Simulation summary

crystal  symmetry  case  functional  result
Al3NiRu2  No. 123  +1.6% [001] uniaxial strain, lateral dimensions fixed  r²SCAN  average nearest-neighbor distance ⟨dNN⟩ 2.553 Å; minimum first-shell distance around Al 2.539 Å; longest Al–neighbour distance in the first coordination sphere 2.976 Å
Ca3La3As2PS3  Cm  on the lattice of Ca3Y3As2PS3  rev-vdW-DF2  calculated band gap 0.2 eV
C12H18As2O5  No. 1  under 1.5 GPa  HSE06+D3(BJ)  calculated band gap 1.4 eV
CsIrS2  No. 194  -  BEEF-vdW  cell volume per atom 23 Å3/atom
Zn4InAlO7  P63/mmc  -  r²SCAN  formation energy from the elements -2.0 eV atom⁻¹
Rb2PbCl4  C2/m  -  WC  calculated band gap 3.2 eV
Ca2O6RhRu  No. 12  -  PET-OMat-S (machine-learned potential)  lowest Γ-point phonon frequency excluding acoustic modes (imaginary reported as negative) 110.5 1/cm
AsB2N  No. 115  -  HSE06  mass density 4.923 g/cm3; average nearest-neighbor distance ⟨dNN⟩ 1.806 Å; lattice parameter along the a axis 2.981 Å; cell length c 12.59 Å; mean distance d_avg of the 4 nearest atoms from the N site 1.705 Å
AlLa2Li3Sn4  No. 115  -  HSE06  electronic DOS in a window of about ±0.2 eV centered on the Fermi energy 0.099 states/eV per atom
AlCoCuRu  No. 99  +3% [001]/[110] shear strain  HSE06  calculated band gap 0.0 eV
MgScSn6  No. 123  -  PBEsol  cell volume per atom 24 Å3/atom
C6H8As2  No. 14  under 8 GPa  HISS+SOC  calculated band gap 1.7 eV